First-principles data

At the rev-vdW-DF2 level, the reaction Al(Me-amd)I* → Al(Me-amd)* + I* on Al-terminated Ni2Al3(10-11) (Me-amd: N,N'-dimethylacetamidinate) (remark: this method puts whole depositions too far uphill) shows a reaction energy E_rxn, non-interacting separate adsorbates of 0.02 eV.